barium iridium silver carbide Ba<sub>2</sub>IrAgC in P4/mmm, neutral Ir antisite on the Ag site, 30-atom cell, from the pure elements
functional: PET-OMat-S (machine-learned potential)
E<sub>f</sub>: 1.43 eV

Mo<sub>2</sub>S<sub>3</sub>Te in Pmc2<sub>1</sub>, neutral Mo antisite on the Te site, 24-atom cell, from the pure elements
functional: DFT-LDA
remark: doubtful: it includes the strain energy of another functional's geometry
E<sub>f</sub>: 4.53 eV

La-Pd-Zn compound La<sub>2</sub>Pd<sub>3</sub>Zn<sub>6</sub> in P31m, neutral Zn interstitial, 33-atom cell, from the pure elements
functional: rev-vdW-DF2
remark: doubtful: it includes the strain energy of another functional's geometry
E<sub>f</sub>: 0.90 eV

beryllium zinc selenide BeZnSe<sub>2</sub> in Cm, neutral Be vacancy (site 2 of 2), 32-atom cell, from the pure elements
functional: SevenNet-l3i5+D3(BJ) (machine-learned potential)
E<sub>f</sub>: 3.06 eV

Sn4GeSi3 in Amm2, neutral F interstitial, 32-atom cell, from the pure elements
functional: vdW-DF-cx
remark: doubtful: it includes the strain energy of another functional's geometry
E<sub>f</sub>: -2.33 eV

Ca<sub>5</sub>TaN<sub>4</sub>F<sub>2</sub> in Amm2, neutral N vacancy (5-fold site), 36-atom cell, from the pure elements
functional: DFT (PBEsol)
remark: doubtful: a missing or small moment may come from starting with too little spin, or none
E<sub>f</sub>: 3.33 eV

hafnium zirconium tin sulfide Hf<sub>2</sub>Zr<sub>2</sub>SnS<sub>10</sub> in P-1, neutral Sn antisite on the Zr site, 30-atom cell, from the pure elements
functional: DFT-LDA
remark: doubtful: it includes the strain energy of another functional's geometry
E<sub>f</sub>: 3.69 eV

indium gallium selenide In<sub>7</sub>GaSe<sub>8</sub> in P3m1, neutral In vacancy (site 7 of 7), 48-atom cell, from the pure elements
functional: HSE06+D3(BJ)
remark: doubtful: it includes the strain energy of another functional's geometry
E<sub>f</sub>: 3.08 eV